Simulation summary

r²SCAN+rVV10 predicts that Ge3Se4 (space group P-3m1) has a formation enthalpy of -0.19 eV atom⁻¹. r²SCAN+U predicts that MnScTiO5 (space group Cmc21) has a theoretical smallest direct band-gap energy E_g,dir of 1.68 eV. r²SCAN+U predicts that CuVF3 (copper vanadium fluoride) (space group P3) has a magnetization M of 0.35 μB per atom. r²SCAN+U predicts that B2HfMnO6 (space group R-3) has a theoretical band gap E_g of 4.36 eV. hybrid DFT (HSE06) predicts that Be2FO3Sb (space group R3) has a theoretical band gap E_g of 5.39 eV. r²SCAN+rVV10 predicts that intermetallic GaBi (space group Pnnm) (remark: with spin-orbit coupling) has an energy relative to competing phases of 88 meV/atom. r²SCAN+rVV10 gives K3CaY3Te7 (potassium calcium yttrium telluride) (space group R3m) a theoretical smallest direct band-gap energy E_g,dir of 1.05 eV. PBEsol+DMFT at 600 K with a fixed double counting, paramagnetic predicts that YFe2CAs (space group Cmcm) (double counting: fixed, bands: pbesol, kelvin: 600) has a gap in the paramagnetic DMFT spectral function of 0.0 eV, an effective mass enhancement from dynamical mean-field theory of 1.70, a Sommerfeld coefficient γ per formula unit from DMFT of 14.0 mJ/(mol K²), a max. long-lived local moment m_z (DMFT, PM phase) of 0.54 μ_B and a maximum instantaneous local moment along a single axis (DMFT) of 1.86 μ_B.